First-principles data

## Ge/Si0.34375Ge0.65625 on Ge0.875Sn0.125(001)
HSE06+SOC results
conduction-band offset (Si0.34375Ge0.65625 minus Ge): -0.155 eV
valence-band offset (Ge minus Si0.34375Ge0.65625): 0.162 eV
computed band gap E_g of Ge: 0.401 eV
computed band gap E_g of Si0.34375Ge0.65625: 0.408 eV

## SiGe (Ge fraction 0.28125)/SiGe (Ge fraction 0.3125) heterostructure, (001) orientation, at the in-plane lattice constant of Si
HSE06+SOC results
conduction-band offset (Si0.6875Ge0.3125 minus Si0.71875Ge0.28125): 0.0126 eV
valence-band offset (Si0.71875Ge0.28125 minus Si0.6875Ge0.3125): -0.0317 eV
computed band gap E_g of Si0.71875Ge0.28125: 0.915 eV
computed band gap E_g of Si0.6875Ge0.3125: 0.896 eV

## AlAs0.5625Sb0.4375/In0.25Al0.75As on InP(001)
HSE06+SOC results
conduction-band offset (In0.25Al0.75As minus AlAs0.5625Sb0.4375): -0.0665 eV
valence-band offset (AlAs0.5625Sb0.4375 minus In0.25Al0.75As): 0.267 eV
computed band gap E_g of AlAs0.5625Sb0.4375: 1.55 eV
computed band gap E_g of In0.25Al0.75As: 1.75 eV

## Hg0.625Zn0.375S0.6875Se0.3125/Hg0.4375Zn0.5625Se on InP(001)
HSE06+SOC results
conduction-band offset (Hg0.4375Zn0.5625Se minus Hg0.625Zn0.375S0.6875Se0.3125): 0.210 eV
valence-band offset (Hg0.625Zn0.375S0.6875Se0.3125 minus Hg0.4375Zn0.5625Se): -0.129 eV
computed band gap E_g of Hg0.625Zn0.375S0.6875Se0.3125: 0.905 eV
computed band gap E_g of Hg0.4375Zn0.5625Se: 0.986 eV